DFT results

Crystal & Symmetry & Functional & Calculated E$_g$^dir [eV] \\
\hline
LaSc3O6 & R-3 & r2SCAN meta-GGA & 4.567 \\